Computed values

cubic zinc-blende AlN with 16.7% of the cations substituted by Zn and 16.7% by Ge, stress-free, Al$_{32}$Zn$_8$Ge$_8$N$_{48}$ SQS supercell, one configuration by DFT-LDA (remark: not checked against measurements) => energy referenced to the wurtzite polymorph -3.6 meV per formula unit
Ta$_2$C in P$\bar{3}$m1, #164, Os$_{Ta}$ defect by PBEsol on r2SCAN geometries (remark: not checked against measurements) => Os impurity formation energy, referenced to bulk Os and bulk Ta 1.69 eV
zinc-blende CdTe in F$\bar{4}$3m, #216, Hf$_{Cd}$ defect, charge +2, atom: Cd with 4 Te at 2.81 to 2.98 Å, 4.7 Å from the defect by HSE06 ΔSCF on r2SCAN geometries (remark: such values missed their lab check, which had only other elements) => Cd 3d core-electron binding energy shift (ΔCEBE) relative to the pristine lattice 0.60 eV
Si–C bond cleavage in the SiC or SiCO cluster model SiF$_3$-CH$_2$CH$_2$SiH$_3$ by HF in aqueous solution, associative pathway, 3 additional explicit waters, etchant concentration 1 mol/L by DLPNO-CCSD(T)/CBS//B3LYP-D4 plus ωB97M-V/SMD solvation (remark: this method missed its lab check; the change with temperature is unreliable) => log10 k (Eyring, per bond, k in s⁻¹, 80 °C, 1 M etchant) -10.2
2H-MoS$_2$, Cl$_{S}$-Se$_{S}$ pair, 2H polytype, at the measured lattice, charge +1, atom: Mo with 4 S at 2.39 to 2.40 Å, 1 Cl at 2.46 Å and 1 Se at 2.52 Å, 2.5 Å from the defect by r2SCAN meta-GGA => ground-state partial charge on molybdenum from Bader analysis 1.20 e, Δq$_{Bader}$(Mo) relative to the pristine bulk -0.04 e
near-interface carbon interstitial in SiO$_2$/4H-SiC(1$\bar{1}$00), on the amorphous SiO$_2$ side of interface 2 at 0.6 Å, 1 O + 1 Si neighbours in the +2 state and 3 Si in the -2 state by HSE06 hybrid DFT (remark: one site in one model; includes a wider rearrangement of the stack; this method missed its lab check) => defect level (0/-1) above E$_V$ of 4H-SiC 2.90 eV, E$_C$ − E(0/-1) for 4H-SiC 0.24 eV, thermodynamic transition level ε(0/-1) relative to the valence band maximum of amorphous SiO$_2$ 5.38 eV, CTL (0/-1) depth below the a-SiO$_2$ CBM 2.09 eV
one H atom on free-standing 1H-MoS$_2$ monolayer doped with one O on an upper-face S site by transition-state theory on HSE06-D3(BJ) on r2SCAN+rVV10 geometries (remark: not checked against measurements; the atom probably desorbs more easily than it passes; rough, by a factor of ten or more; no tunnelling) => log10(k / s⁻¹) for passage through the sheet from the landing site on approach from above, 25 °C -12.8, log10(k / s⁻¹) for passage through the sheet from the landing site on approach from above, 400 °C 1.7
PO adsorbate on Rh(100) by rev-vdW-DF2 => Bader net charge Q$_{ads}$ -0.07 e, work function change upon adsorption at one adsorbate per 1.16 nm² 0.65 eV, harmonic ν$_{max}$ of the adsorbate 1160 cm⁻¹
MoI4 adsorbed on Si-terminated tetragonal MoSi2(112) precovered with 7.3 H per nm², 1.24 nm² cell by rev-vdW-DF2 (remark: this method missed its lab check on clean surfaces; the surface itself rearranges; the layer rearranges into a higher form than its reference, and a lower one may exist; it may split as it lands; an adsorbed state may be short-lived) => change in adsorption energy relative to the clean surface (positive = weaker binding) 1.29 eV
loss of SiH$_3$ from adsorbed Si$_3$H$_8$, giving SiH$_3$SiH$_2$* and SiH$_3$*, on Si-terminated CoSi$_2$(111) already carrying 1.8 PF$_3$ per nm², lateral cell area: 1.12 nm² by RPBE//rev-vdW-DF2 (remark: the reactant is unbound in this method, so this means little) => E$_a$ from the adsorbed reactant 1.15 eV
formation of neutral [Ce(C$_6$H$_5$O$_7$)(OH)(H$_2$O)$_4$] and H⁺ from the [Ce(C$_6$H$_5$O$_7$)(H$_2$O)$_5$]⁺ cation in water, ligand, in any protonation state: citrate by ωB97M-V/C-PCM//B3LYP-D4 with no outer waters and a literature proton hydration energy (remark: the same calculation in ωB97M-V/SMD missed its lab check) => pKa value at 25 °C -2.9
hexagonal La2O3 in P-3m1, Sc on La's site, charge -1, spin 1/2, about Cs symmetry, nucleus: La with 7 O at 2.36 to 2.84 Å, 5.34 Å from the atom with the most spin by PBEsol on HSE06 geometries (remark: hardly checked against measurements for such a metal; the cell is far too small for this state; the orbital term is left out, and may be large; the isotropic part lacks core polarization) => isotropic HFCC for lanthanum-139 -3.00 MHz, ¹³⁹La dipolar hyperfine term A$_{dip}$ (A∥ = A$_{iso}$ + 2A_dip) 3.94 MHz
O vacancy with added 2 F near the interface of SiO2 on Si0.75Ge0.25(001) strained to Si, 0.4 Å from interface 1 on the amorphous SiO$_2$ side by TASK (remark: one site in one model; shallow levels aren't counted) => sole stable charge state within the Si$_{0.75}$Ge$_{0.25}$ band gap 0.00 e
wurtzite GaN in P6$_3$mc, #186, B$_{Ga}$-F$_{i}$ pair, charge 0, C1 but nearly Cs symmetry, local vibrational mode: the 6th highest of 7, in a phonon gap by r2SCAN meta-GGA => fraction of the mode's kinetic energy on one N atom 1.63 Å from the defect B atom 0.34, KE(defect B)/KE(mode) 0.17, kinetic energy distribution (KED) fraction for the more strongly contributing of 2 N atoms located 1.62 Å from the defect B 0.16, mode kinetic energy fraction on N at 1.62 Å from the defect B atom (lower value of 2 such neighbors) 0.14
amorphous InZnO_x (In/Zn = 2/1), O atom (bonded to 3 In and 1 Zn; 3.81 Å from the defect) at interstitial H (charge +1; as a hydroxyl; nearest metals Zn at 2.4 Å, In at 2.6 Å, In at 2.8 Å, In at 2.9 Å and In at 3.0 Å) by LAK on r2SCAN geometries (remark: such values missed their lab check; a learned potential made the glass; the structure isn't a minimum in HSE06; the sign means little, as η is near 1) => ¹⁷O quadrupole coupling constant (C_Q) -1.87 MHz
surface-hydroxylated m-HfO$_2$($\bar{1}$11) (2.3 OH_t and 2.3 OH_br per nm²), V atom (in Cl2OV; bonded to O and 2 Cl, and to 2 O of the surface) of the adsorbed product of the step O-H* + VOCl3 → O-VOCl2* + HCl, adsorbate coverage of 0.76 per nm² by PBEsol ΔSCF on r2SCAN+rVV10 geometries (remark: not checked against measurements; the product may have lower forms; less sure, as electrons probably drifted into a level that the hole pulls down; less sure for a transition metal in a compound) => V 2p3/2 binding energy shift vs. gaseous VOCl$_3$ (reference V bonded to O and 3 Cl) -2.14 eV